First-principles data

| Crystal | Space group | Case | Method | Remark | Result |
|---|---|---|---|---|---|
| amorphous phase of In-Ga-Zn-O with 4:1:1 cation stoichiometry | - | O atom (bonded to 1 In, 1 Ga and 2 Zn; 3.16 Å from the defect) at interstitial H (charge +1; as a hydroxyl; nearest metals Ga at 2.7 Å, Ga at 2.7 Å, In at 2.8 Å, In at 2.8 Å and In at 3.0 Å) | r²SCAN | such values missed their lab check; a learned potential made the glass | ¹⁷O QCC (C_Q) -3.00 MHz; electric field gradient asymmetry parameter 0.52 |
| reaction Rh(acac)(cod)(g) + SiHCl₃(g) → Rh(SiCl₃)(cod)(g) + Hacac(g) | - | Hacac: acetylacetone (enol), acac: acetylacetonate, cod: 1,5-cyclooctadiene | transition-state theory with Eckart tunneling on PBE0-D3(BJ)//ωB97X-D3(BJ) | not checked against measurements | log10 of the high-pressure-limit rate constant (cm³ molecule⁻¹ s⁻¹) at 100 °C -23.1; log10 of the high-pressure-limit rate constant (cm³ molecule⁻¹ s⁻¹) at 200 °C -21.3; log10 of the high-pressure-limit rate constant (cm³ molecule⁻¹ s⁻¹) at 300 °C -20.2; log10 of the high-pressure-limit rate constant (cm³ molecule⁻¹ s⁻¹) at 400 °C -19.3 |
| bare Au(111) | - | ordered monolayer of the sulfonic acid C10H5F17O3S (R-SO3H → RSO3* + ½ H2, R = 1H,1H,2H,2H-perfluorodecyl) | r²SCAN+rVV10 on rev-vdW-DF2 geometries | this kind of calculation missed its lab check; without the herringbone reconstruction | most stable coverage by energy per molecule (among 2.29, 2.75 and 3.43) 3.43 molecules/nm² |
| dried amorphous SiO2, with strained, exposed Si and 1.4 free OH per nm² | - | reaction O-H* + Si2Cl6 → O-Si(SiCl3)Cl2* + HCl (first ligand exchange; SiCl3 = trichlorosilyl), lateral cell size 1.45 nm² | transition-state theory on HSE06-D3(BJ)//r²SCAN+rVV10 with a ωB97M-V cluster correction | r2SCAN+rVV10 missed its lab check on barriers; may bind too strongly, as part of the slab is held; one patch of a glass that a learned potential made | log10 of the rate constant (s⁻¹) for reaction from the adsorbed state at 100 °C -1.3; log10 of the rate constant (s⁻¹) for reaction from the adsorbed state at 200 °C 1.3; log10 of the rate constant (s⁻¹) for reaction from the adsorbed state at 300 °C 3.0; log10 of the rate constant (s⁻¹) for reaction from the adsorbed state at 400 °C 4.2 |
| the reaction CF3C(O)O* → CF2C(O)O* + F* on Ir(100) | - | - | RPBE//rev-vdW-DF2 | - | forward activation barrier from the adsorbed reactant 1.63 eV |
| unsupported w-GaN(0001) film (P6_3mc, 6 cation layers) | - | 1 each of Cl⁻ and H⁺ adsorbed on the positive and negative surfaces, respectively, per 2×2 cell of 35 Å² | r²SCAN+rVV10 | not checked against measurements; without spin, though a triplet is lower in r2SCAN+rVV10; it may have no barrier to the lower form; only metastable | out-of-plane distance between metal-ion layers 1 and 2, numbered from the positively poled face 2.572 angstrom; out-of-plane distance between metal-ion layers 2 and 3, numbered from the positively poled face 2.585 angstrom; out-of-plane distance between metal-ion layers 3 and 4, numbered from the positively poled face 2.579 angstrom; out-of-plane distance between metal-ion layers 4 and 5, numbered from the positively poled face 2.582 angstrom; out-of-plane distance between metal-ion layers 5 and 6, numbered from the positively poled face 2.595 angstrom |
| HfO₂ | Pca2₁ | N–Si defect pair (N_O–Si_Hf), charge 0, spin 1/2, on the O site with 3 Hf at a mean 2.10 Å, about C1 symmetry, nucleus: O with 3 Hf at 2.01 to 2.16 Å, 2.88 Å from the atom with the most spin | HSE | this charge is never the stable one; the electron may be partly the host's own | smallest-magnitude principal value of the ¹⁷O hyperfine tensor -3.07 MHz; oxygen-17 hyperfine interaction tensor eigenvalue with the middle absolute value -3.15 MHz; ¹⁷O A-tensor eigenvalue of largest magnitude -11.6 MHz; core-polarization contribution to the ¹⁷O isotropic hyperfine coupling constant 2.09 MHz |
| stibnite Sb₂S₃ | - | H substitutional on S (H_S), 4c Wyckoff site, 3 Sb neighbors at an average of 2.75 Å, chemical potentials referenced to the elemental phases (Δμi = 0) | rev-vdW-DF2 with HSE06 band edges | not checked against measurements | defect formation energy at mid-gap 1.40 eV; lowest-formation-energy charge state at midgap 1 e |
| surface step Ru(p-cymene)(1,3-chd)* → Ru(cyclo[C(CH(CH₂)(CH₃))CHCHC(CH₃)CHCH])(1,3-chd)* + H* on CO-precovered Ru(101̄5) (5.9 CO nm⁻²) | - | 1.69 nm² cell, chd: 1,3-cyclohexadiene, cymene: p-cymene | harmonic transition-state theory on rev-vdW-DF2 | this method missed its lab check on clean surfaces' barriers; an adsorbate's ring lies on the surface, and has nearly left its metal; may be too fast, as any rise to the separated fragments isn't counted | 200 °C forward rate constant, log10(k/s⁻¹) 5.7; 300 °C forward rate constant, log10(k/s⁻¹) 6.9; 400 °C forward rate constant, log10(k/s⁻¹) 7.8 |
| hydroxylated α-Al2O3(0001), with 15.3 bridging OH per nm² | - | band of the bend of CH bonded to two C and Ru (the 4th highest in wavenumber of 5 such; 2 modes per cell) at the reacting site after the step O-H* + RuCp2 → O-Ru(C5H5)* + CpH, 1.4 nm² cell | r²SCAN+rVV10 | such values missed their lab check in r2SCAN+rVV10; the product may have lower forms | ν̃_harm of the band's lowest-wavenumber component 867 1/cm; harmonic wavenumber of the highest mode in the band 875 1/cm |
| F on O's site in amorphous In-Ga oxide (In:Ga = 1:5) | - | at an O site originally bonded to Ga at 1.82 Å, Ga at 1.85 Å, In at 2.13 Å | HSE06 (relaxed in HSE06) | a learned potential made the glass; not checked against measurements; one site in one model | Fermi level, counted upwards from the conduction band minimum, at which the ion takes two electrons and parts into a neutral O vacancy and a distant ion (charge +1) 0.16 eV |
| gas-phase dissociative electron attachment e⁻ + TaF5(NCMe) → TaF4(NCMe)⁻ (rearranged) + F | - | NCMe: acetonitrile | PBE0-D3(BJ)//ωB97X-D3(BJ) | not checked against measurements | minimum energy thermochemically required for the reaction at 0 K 3.11 eV |